Zr-Ru-Sn compound ZrRuSn (P-62m, no. 189) by r²SCAN => real part of the relative permittivity at 633 nm 21, dielectric loss factor ε″ at 633 nm wavelength 23
Sr-Pt-Ga compound Sr3Pt2Ga4 (C2/m, no. 12) by r²SCAN => real part of the relative permittivity at 633 nm -2.5, dielectric loss factor ε″ at 633 nm wavelength 15
lanthanum nickel carbide (La4Ni13C4) (Cmmm, no. 65) by r²SCAN => real part of the relative permittivity at 633 nm 2.0, dielectric loss factor ε″ at 633 nm wavelength 19
Co-Zn-Ga compound Co4ZnGa11 (P2/m, no. 10) by r²SCAN => real part of the relative permittivity at 633 nm 18, dielectric loss factor ε″ at 633 nm wavelength 18
Sr-Pt-Al compound Sr3Pt4Al4 (Cmcm, no. 63) by r²SCAN => real part of the relative permittivity at 633 nm -6.4, dielectric loss factor ε″ at 633 nm wavelength 16
Pd-Ga compound Pd5Ga3 (Cmmm, no. 65) by r²SCAN => real part of the relative permittivity at 633 nm -2.3, dielectric loss factor ε″ at 633 nm wavelength 21
As3La2Ni4P (P-4m2, no. 115) by r²SCAN => real part of the relative permittivity at 633 nm 1.7, dielectric loss factor ε″ at 633 nm wavelength 15
Mg-Ir compound MgIr (C2/m, no. 12) by r²SCAN => real part of the relative permittivity at 633 nm 13, dielectric loss factor ε″ at 633 nm wavelength 26
strontium technetium nitride (Sr3TcN3) (R-3, no. 148) by r²SCAN => real part of the relative permittivity at 633 nm 3.5, dielectric loss factor ε″ at 633 nm wavelength 4.8
Ru-Rh-Pd compound RuRhPd (P4/nmm, no. 129) by r²SCAN => real part of the relative permittivity at 633 nm -32, dielectric loss factor ε″ at 633 nm wavelength 29
Hf-Pd-Al compound Hf4PdAl (I422, no. 97) by r²SCAN => real part of the relative permittivity at 633 nm -8.6, dielectric loss factor ε″ at 633 nm wavelength 18
Y-Pt-Cu compound YPt2Cu3 (Imm2, no. 44) by r²SCAN => real part of the relative permittivity at 633 nm -2.6, dielectric loss factor ε″ at 633 nm wavelength 24
BaCaAl4 (P-3m1) by r²SCAN => real part of the relative permittivity at 633 nm -6.9, dielectric loss factor ε″ at 633 nm wavelength 17
Mg-Rh-Au compound Mg3Rh2Au (P4/mmm, no. 123) by r²SCAN => real part of the relative permittivity at 633 nm -12, dielectric loss factor ε″ at 633 nm wavelength 17
Mg11Rh2 (I-43m) by r²SCAN => real part of the relative permittivity at 633 nm -8.9, dielectric loss factor ε″ at 633 nm wavelength 22
Mg2ZnSi (Amm2) by r²SCAN => real part of the relative permittivity at 633 nm 13, dielectric loss factor ε″ at 633 nm wavelength 20